Calculated properties

Formula & Space group & System & Theory & Remark & Result \\
\hline
an O vacancy near the interface of SiO2 on the polar faces of 4H-SiC & - & 3.5 Å into the amorphous SiO2 from interface 1, the Si face, (0001), of 4H-SiC against SiO2, total charge 0, reaction: Si-Si + HF → Si-F + H-Si & RPBE & one path at one site in one model; only one step of a longer route, starting from an intermediate; not checked against measurements & forward barrier 0.77 eV; reverse barrier 2.87 eV; reaction energy (final less initial state) -2.10 eV \\
non-crystalline In–Ga–Zn oxide with [In]:[Ga]:[Zn] = 10:1:1 & - & O atom (bonded to 3 In and 1 Ga; 3.02 Å from the defect) at an O vacancy (charge 0; the missing O was bonded to 2 In, 1 Ga and 1 Zn; nearest metals In at 1.4 Å, Ga at 1.7 Å, In at 2.5 Å, Zn at 2.6 Å and In at 3.5 Å) & r²SCAN & such values missed their lab check; a learned potential made the glass & quadrupole coupling C_Q of ¹⁷O -1.75 MHz; field-gradient asymmetry η 0.41 \\
InSb-I & - & Re-on-In substitution & DD-RSH-CAM & this method missed its lab check & highest stable charge 1 e; lowest stable charge 0.00 e \\
bare Au(111) & - & ordered monolayer of the phosphonic acid C6H6F9O3P (R-PO(OH)2 → RPO3H* + ½ H2, R = 1H,1H,2H,2H-perfluorohexyl), 3.43 molecules per nm², 1 per cell & BEEF-vdW on rev-vdW-DF2 geometries & this kind of calculation missed its lab check; such changes were mostly too negative; without the herringbone reconstruction & change in work function on coating 1.03 eV \\
bare β-Ga$_{2}$O$_{3}$ (010) surface & - & surface O atom (bonded to Ga, and to Mo of the adsorbate; 1.0 Å above the adsorbate-free surface's top heavy atom) beside reacted MoF6 (split into F4Mo (on Ga and O) and 2 × F (on Ga)), at a coverage of 0.73/nm² & r2SCAN ΔSCF on r2SCAN+rVV10 geometries & its lab check passed, but had no case like this; the surface is metastable, as it has a lower form; other products may be lower; less sure, as electrons probably drifted into a level that the hole pulls down & core-level O 1s binding energy (from the vacuum level of the adsorbate-free surface, calibrated to one measured line) 538.16 eV; core-level O 1s binding-energy shift (relative to the substrate's own line) 1.81 eV; final-state (screening) part of the O 1s shift (relative to the substrate's own line) -0.77 eV \\
AlN (space group P63mc) doped with 3.0×10²¹ cm⁻³ C (6.25% of the Al sublattice) & - & periodic neutral doping, host r2SCAN lattice, single mirror plane at the site, without spin-orbit coupling & HSE06 on r2SCAN geometries & not checked against measurements & mean energy of the minority-spin C p level in the conduction band (above the valence band edge) 5.88 eV; bottom of the minority-spin C p level in the conduction band (above the valence band edge) 5.59 eV; top of the minority-spin C p level in the conduction band (above the valence band edge) 5.99 eV; filling of the minority-spin C p level in the conduction band 0.0 %; share on C of the minority-spin C p level in the conduction band 45 % \\
ordered Hf$_{0.5}$Zr$_{0.5}$O$_{2}$ & No. 7 & Al-on-Zr substitution neighboring a H interstitial, polar orthorhombic phase, Hf and Zr in alternate (001) planes, charge -1, spin 1/2, about C1 symmetry, nucleus: Zr with 7 O at 2.06 to 2.28 Å, 3.47 Å from the atom with the most spin & PBEsol on HSE06 geometries & not checked against measurements; this charge is never the stable one & quadrupole coupling eQVzz/h of ⁹¹Zr -18.1 MHz \\
La_Al point defect close to the interface of amorphous Al$_{2}$O$_{3}$ on amorphous InGa$_{3}$Zn$_{2}$O$_{8}$ & - & 5-coordinated site (all O) in amorphous InGa$_{3}$Zn$_{2}$O$_{8}$, 0.4 Å away from interface 1 & HISS & one site in one model; a metastable level in HSE06; not converged with the cell's size & transition level above valence band of amorphous InGa3Zn2O8 (+1/0) 1.22 eV \\
gaseous PH2(hmds) & - & name: (bis(trimethylsilyl)amino)phosphine & binary-encounter-Bethe (BEB) theory on Hartree-Fock orbitals with an ωB97M-V threshold & not checked against measurements & total electron-impact ionization cross section at 70 eV 29.3 Å²; total electron-impact ionization cross section at 100 eV 28.2 Å²; total electron-impact ionization cross section at 200 eV 21.9 Å²; total electron-impact ionization cross section at 500 eV 12.6 Å²; total electron-impact ionization cross section at 1000 eV 7.58 Å² \\
non-crystalline InGaZnO$_{4}$ formed by cooling at 270 kelvin per picosecond & - & 18 O atoms (those within 4 Å of the defect) at an O vacancy with one H 2.3 Å away (charge -1; as H on metal; the missing O was bonded to 2 In and 2 Zn; the metals nearest to the vacant site are Zn at 1.6 Å, In at 1.8 Å, Zn at 1.9 Å, In at 2.3 Å and Ga at 3.4 Å) & r²SCAN & not checked against measurements; a learned potential made the glass; it may ionize in a larger cell; metals trap two of the electrons, and in HSE06 such forms are almost never as stable as charge +1; without the cell's charged background, about 0.2 eV higher per unit of positive charge & mean initial-state O 1s binding-energy shift (relative to the same atoms without the defect) -0.14 eV \\
amorphous In-Ga oxide (In:Ga = 1:2) & - & In atom (bonded to 5 O at 2.07 to 2.33 Å), defect-free, quenched sample 3 & r²SCAN & such values missed their lab check, which had only other elements; a learned potential made the glass & quadrupole coupling C_Q of ¹¹⁵In 272 MHz; field-gradient asymmetry η 0.74 \\
Mo3Al & Pm-3n & Cr migration by the vacancy mechanism, on Mo's site, paired with a vacancy of Mo & RPBE on r2SCAN geometries & not checked against measurements & solute-vacancy binding energy (positive if they attract) 0.05 eV \\
cubic Mo & No. 229 & free-standing 1.95 nm diameter [100] nanowire, periodic cell containing 60 atoms & RPBE on rescaled r2SCAN geometries & not checked against measurements & excess energy over the bulk crystal (0 K) 0.578 eV/atom; excess energy per nominal surface area (0 K) 2.84 J/m² \\
acetic acid adsorbed on Cu(100), with half a layer of Cl in fourfold hollows (c(2×2)) & - & molecularly adsorbed at 0.99 per nm² & vdW-DF2 & not checked against measurements & adsorption energy (negative if bound) -0.30 eV \\
Cd-substituted ZnS in the zinc blende structure, with a Cd cation site fraction of 50% & - & stress-free, Zn$_{24}$Cd$_{24}$S$_{48}$ SQS supercell, one configuration & HSE06 on r2SCAN+rVV10 geometries & this method missed its lab check & theoretical band gap (counting any defect levels) 2.6 eV \\
amorphous In-Ga-O with In:Ga = 3:1 & - & O atom (bonded to 3 In and 1 Ga; 2.68 Å from the defect) at an O vacancy holding one H (charge +1; as H on metal; the missing O was bonded to 3 In and 1 Ga; nearest metals Ga at 2.0 Å, In at 2.1 Å, In at 2.2 Å, In at 2.4 Å and In at 3.6 Å) & HSE06 on r2SCAN geometries & such values missed their lab check; a learned potential made the glass & quadrupole coupling C_Q of ¹⁷O -2.03 MHz \\
amorphous SiO2 with 4.1 OH per nm² & - & band of the Hf-Cl stretch of Cl bonded to Hf (one mode per cell) at the reacting site before the step (O)2HfCl2* + H2O → (O)2HfCl(OH)* + HCl (earlier: HfCl4 binds at O-H and loses Cl as HCl, then the grafted group loses Cl as HCl to another O-H), 1.5 nm² cell & r2SCAN+rVV10 & not checked against measurements; one small patch, and a learned potential made the glass; less sure, as it couples to atoms that were held & infrared intensity (per cell, field normal to the surface) 43 km/mol \\
amorphous In-Ga-O with In:Ga = 1:1 & - & O atom (bonded to 2 In and 1 Ga; 2.53 Å from the defect) at interstitial H (charge +1; as a hydroxyl; nearest metals In at 2.5 Å, Ga at 2.7 Å, In at 2.7 Å, In at 2.8 Å and Ga at 2.9 Å) & HSE06 on r2SCAN geometries & such values missed their lab check; a learned potential made the glass & quadrupole coupling C_Q of ¹⁷O 5.78 MHz \\
Ga vacancy near the interface of SiO$_{2}$ on the polar faces of Al$_{0.25}$Ga$_{0.75}$N & - & depth 3.9 Å in Al$_{0.25}$Ga$_{0.75}$N, interface 2 = N-polar (000-1) Al$_{0.25}$Ga$_{0.75}$N meeting SiO$_{2}$, 4 N nearest neighbours & HSE & one site in one model; shallow levels aren't counted; the defect moves or rebonds away from this site; includes a wider rearrangement of the stack & stable charge with the Fermi level at the VBM of Al0.25Ga0.75N 4 e; stable charge with the Fermi level at the CBM of Al0.25Ga0.75N -3 e \\
tetragonal (P42/nmc) HfO2 with Y on 3.12% of the cation sites and F on 1.56% of the anion sites & - & stress-free, one quasi-random Hf31YO63F cell & r2SCAN+rVV10 & - & mean bond length of F 2.245 Å \\
reaction Sc(N(CH3)2)3(g) + SiHCl3(g) → ScSi(s) + 14/5 CH3NCH2(g) + 1/5 HCN(g) + 1/2 H2(g) + 1/5 CH4(g) + 3 HCl(g) & - & - & CCSD(T) with measured sublimation enthalpies and rev-vdW-DF2's formation energy of the solid & - & reaction enthalpy at 298 K 4.54 eV \\
gaseous Cr(CO)2 & - & name: dicarbonylchromium & binary-encounter-Bethe (BEB) theory on G0W0 levels//ωB97X-D3(BJ) & not checked against measurements; spin-contaminated & peak total electron-impact ionization cross section 11.4 Å²; electron energy at the peak of the ionization cross section 88 eV \\
wurtzite GaN & No. 186 & As-on-N substitution neighboring a Ca-on-Ga substitution, charge +2, spin 1/2, about C1 symmetry, nucleus: Ga with 3 N at 1.90 to 1.94 Å and 1 As at 2.38 Å, 2.38 Å from the atom with the most spin & DD-PBE0 on HSE06 geometries & the isotropic part lacks core polarization & isotropic ⁶⁹Ga hyperfine coupling a -5.59 MHz; axial ⁶⁹Ga hyperfine coupling b (A∥ = a + 2b) 17.1 MHz \\
zinc-blende CdTe & No. 216 & As-on-Te substitution neighboring a Cl-on-Te substitution, charge 0, atom: Cd with 1 As at 2.54 Å and 2 Te at 2.82 Å, 2.5 Å from the defect & r²SCAN & - & Bader charge of Cd (ground state) 0.56 e; change in the Bader charge of Cd (from the perfect crystal) -0.04 e \\
SiH$_{4}$* + Br* → SiH$_{3}$* + HBr* step on Si-terminated Mo$_{3}$Si(110) bearing a Br precoverage of 7.4 atoms per nm² & - & simulation cell of 1.35 nm² in the surface plane & rev-vdW-DF2 & not checked against measurements; the layer rearranges into a higher form than its reference, and a lower one may exist; an adsorbed state may be short-lived & reaction energy (each species adsorbed separately) 0.42 eV \\
Si(001)-2×1 with adsorbed H on all spectator sites & - & band of the wag of GeH2 bonded to Ge and Si (mixed with the twist of GeH2 bonded to Ge and Si; bend of SiH bonded to three Si; one mode per cell) at the reacting site after the step Ge2H6(g) → Ge2H5* + H* (at the two atoms of one dimer (bare Si and bare Si)), lateral cell size 2.4 nm² & GGA-PBEsol & not checked against measurements; the product may have lower forms; rough, from few k-points & infrared intensity (per cell, summed over both in-plane directions) 430 km/mol \\
non-crystalline In–Ga–Zn oxide with [In]:[Ga]:[Zn] = 4:1:1 & - & Ga atom (bonded to 4 O; 3.81 Å from the defect) at interstitial H (charge -1; as a hydroxyl; nearest metals Zn at 2.4 Å, In at 2.7 Å, In at 3.1 Å, Ga at 3.1 Å and Ga at 3.2 Å) & r²SCAN & such values missed their lab check; a learned potential made the glass; it may ionize in a larger cell; metals trap two of the electrons, and in HSE06 such forms are almost never as stable as charge +1; includes a lasting rearrangement of the glass & quadrupole coupling C_Q of ⁷¹Ga 17.8 MHz; field-gradient asymmetry η 0.67 \\
Al(dmap)Cl2 adsorbed on Al/Cu-terminated θ-CuAl2(101) & - & dmap: 1-dimethylamino-2-propoxide & detailed balance with unit sticking on optB88-vdW//rev-vdW-DF2 & the same calculation in rev-vdW-DF2 missed its lab check on binding energies & log10 of the desorption rate constant in s⁻¹ (200 °C) -0.2; log10 of the desorption rate constant in s⁻¹ (300 °C) 2.9; log10 of the desorption rate constant in s⁻¹ (400 °C) 5.1 \\
InAl3P4 & P-43m & Ir on In's site, an ordered alloy, with the pure elements as reservoirs & HSE & a hybrid suits this metal reservoir poorly; not checked against measurements & formation energy with Fermi level in mid gap 1.89 eV; most stable charge with Fermi level in mid gap 0.00 e; formation energy with Fermi level at valence band top (charge +2) 0.62 eV; formation energy with Fermi level at valence band top (charge +1) 0.94 eV; formation energy with Fermi level at valence band top (charge 0) 1.89 eV; formation energy with Fermi level at valence band top (charge -1) 3.28 eV \\
amorphous In-Ga-Zn oxide (In:Ga:Zn = 3:1:2) & - & Zn atom (bonded to 4 O; 3.56 Å from the defect) at an O vacancy (charge 0; the missing O was bonded to 1 In and 2 Zn; nearest metals Zn at 1.7 Å, Zn at 1.8 Å, In at 1.8 Å, In at 3.2 Å and Ga at 3.5 Å) & HSE06 on r2SCAN geometries & such values missed their lab check; a learned potential made the glass & quadrupole coupling C_Q of ⁶⁷Zn -32.7 MHz \\
threefold-coordinated Si atom with one dangling bond and three O neighbours, near the interface between SiO$_{2}$ and Si$_{0.5}$Ge$_{0.5}$(001) strained to the Si lattice & - & 3.6 Å into the amorphous SiO2 from interface 2, total charge 0, reaction: Si-H + HF → Si-F + H2 & HSE & one path at one site in one model; not checked against measurements & energy of the transition state relative to the neutral passivated site alone and HF in the gas 1.42 eV; energy of the final state relative to the neutral passivated site alone and HF in the gas -1.26 eV; reaction energy from separated reactants to separated products -1.29 eV \\
reaction 5 Ti(N(CH$_{3}$)$_{2}$)4(g) + 4 SiCl$_{4}$(g) -> Ti$_{5}$Si$_{4}$(s) + 20 CH$_{3}$NCH$_{2}$(g) + 2 H$_{2}$(g) + 16 HCl(g), per formula unit of Ti$_{5}$Si$_{4}$ & - & - & optB88-vdW//rev-vdW-DF2 & this method missed its lab check, putting depositions too far uphill & electronic reaction energy 39.35 eV; reaction free energy with each gas at 1 bar (200 °C) 15.94 eV; reaction free energy with each gas at 1 bar (300 °C) 11.76 eV; reaction free energy with each gas at 1 bar (400 °C) 7.56 eV \\